RbKReF6 in No. 163 by r2SCAN => m_e* in the ab plane 48 m_e
BaAg2Te2 in No. 2 by r²SCAN+rVV10 => electron effective mass along a direction 28° from [101] 0.16 m_e, electron effective mass along a direction 12° from [10−1] 0.21 m_e, electron effective mass at 4° from the b axis 0.29 m_e
Al4SiO8 in C2/m by r2SCAN => electron mass parallel to the b-axis 0.39 m_e, electron effective mass along a direction 6° from [10−1] 0.42 m_e, electron effective mass along a direction 12° from [101] 0.46 m_e
C12H16FeN6O2S2 in P-1 by r²SCAN+rVV10 => electron effective mass along a direction 15° from [110] 1.0 m_e, electron effective mass m_e* at 22° from a 3.3 m_e